First-principles data

a-SiO₂ slab with 4.1 surface OH per nm², reaction O-[C3H9Si]* + SiH2I2 → O-SiH2I* + [C3H9Si]I at a full inhibitor layer of (dimethylamino)trimethylsilane (bound by SiMe3(NMe2) + H* → SiC3H9* + C2H7N; 2.8 per nm²), less one molecule per cell,, in-plane cell area 1.45 nm², pressure of the gas 10 Pa by transition-state theory on ωB97M-V//r2SCAN+rVV10 (remark: not checked against measurements; one patch of a glass that a learned potential made; the slab has a lower form; with estimated vibrations) → log10 of net reaction events per site per second at 250 °C, disregarding competing reactions -18.4, log10 of net reaction events per site per second at 400 °C, disregarding competing reactions -14.5, log10 of net reaction events per site per second at 550 °C, disregarding competing reactions -12.0
clean Mo(110), reaction MoCl5 → MoCl4* + Cl* at a full inhibitor layer of phenylphosphonic acid (bound by PhPO3H2 → PC6H6O3* + ½ H2; 2.0 per nm²), in-plane cell area 1.54 nm², pressure of the gas 10 Pa by transition-state theory on rev-vdW-DF2//r2SCAN+rVV10 (remark: not checked against measurements; each molecule is taken to wait as the bound ion; from a constrained structure, not a true saddle; other bonds change too; the adsorbed precursor is ionized, so this holds only at about one per cell; the inhibitors move aside, over an unknown barrier; with estimated vibrations) → log10 of net reaction events per site per second at 250 °C, disregarding competing reactions -1.5, log10 of net reaction events per site per second at 400 °C, disregarding competing reactions 1.5, log10 of net reaction events per site per second at 550 °C, disregarding competing reactions 3.1
amorphous Si₃N₄ with surface densities of 4.3 NH₂ and 4.3 NH per nm², tetrakis(dimethylamido)hafnium adsorbed on a full inhibitor layer of pinacolborane (bound by HBpin + H* → BC6H12O2* + H2; 1.7 per nm²), 1.16 nm² periodic slab model by HSE06-D3(BJ)//r2SCAN+rVV10 (remark: not checked against measurements; one patch of a glass that a learned potential made; the slab has a lower form) → molecular E_ads, negative for exothermic adsorption -0.89 eV
AlN(0001), with NH2 on three in four of the top Al atoms and NH3 on the rest, carrying the product of Mo(MeCp)(CO)2(NO) → Mo(MeCp)(CO)(NO)* + CO, reaction Mo(MeCp)(CO)(NO)* + H2 → MoH(CO)(NO)* + MeCpH, 1.00 nm² cell by rev-vdW-DF2//r2SCAN+rVV10 (remark: not checked against measurements; other bonds change too; the polar slab has an unscreened field; the reference surface relaxed to a lower form) → reaction energy before product desorption, relative to the separated reactants 0.94 eV, ΔE_des (gaseous product) 0.80 eV
H-terminated Si₀.₅Ge₀.₅(100)-(2×1) (one H per dimer atom), reaction Si-H* + SiH3Cl → Si-SiH3* + HCl, in-plane cell area 1.22 nm², pressure of the gas 10 Pa by transition-state theory on r2SCAN+rVV10 (remark: this method missed its lab check on sticking probabilities; one random arrangement of the alloy; with estimated vibrations) → log10 of net reaction events per site per second at 150 °C, disregarding competing reactions -17.1, log10 of net reaction events per site per second at 250 °C, disregarding competing reactions -13.5, log10 of net reaction events per site per second at 350 °C, disregarding competing reactions -11.0, log10 of net reaction events per site per second at 450 °C, disregarding competing reactions -9.2
clean Ru(0001), reaction Ru(tmm)(CO)3 → Ru(tmm)(CO)2* + CO* (Ru(tmm)(CO)3 = tricarbonyl(trimethylenemethane)ruthenium) at a full inhibitor layer of benzoic acid (bound by PhCOOH → C7H5O2* + ½ H2; 1.9 per nm²), less one molecule per cell,, in-plane cell area 1.57 nm², pressure of the gas 10 Pa by transition-state theory on r2SCAN+rVV10 (remark: not checked against measurements; from a constrained structure, not a true saddle; the product can fall back, so it assumes a further step that takes 1 s; with estimated vibrations) → log10 of net reaction events per site per second at 150 °C, disregarding competing reactions 1.2, log10 of net reaction events per site per second at 250 °C, disregarding competing reactions 1.0, log10 of net reaction events per site per second at 350 °C, disregarding competing reactions 0.8
bare Cu(111), reaction Si(NCO)4 → Si(NCO)3* + NCO* at a full inhibitor layer of aniline (bound by aniline → C6H6N* + ½ H2; 5.4 per nm²), 1.48 nm² cell by rev-vdW-DF2//r2SCAN+rVV10 (remark: not checked against measurements; a surface atom is drawn up, over an unknown barrier; from a constrained structure, not a true saddle; its electronic state is in doubt) → apparent barrier (transition state vs. separated reactants) 2.88 eV, activation barrier from the adsorbed state 3.26 eV, ETS(inhibited) − ETS(uninhibited), each at its best site 2.29 eV
clean Co(0001), reaction Hf(OiPr)4 → C12H27HfO4* + H* (by C-H scission; Hf(OiPr)4 = tetraisopropoxohafnium), 1.47 nm² periodic slab model by r2SCAN+rVV10 → C–H separation at the saddle point for the bond that breaks 1.59 Å, TS imaginary frequency (lower bound) 717 cm⁻¹